Simulation summary

## VFeBeGa (F-43m, #216)
r2SCAN results
wavelength (dip in reflectance): 480 nm
reflectance (dip in reflectance): 51 %